First-principles data

| Compound | Space group | Case | Theory | VBM depth below vacuum [eV] |
|---|---|---|---|---|
| sodium lanthanum oxide (11-20) | No. 166 | 7.2 Å thick film | PBE | 3.71 |
| In2CS (11-20) | No. 160 | 7.7 Å thick film | WC | 4.90 |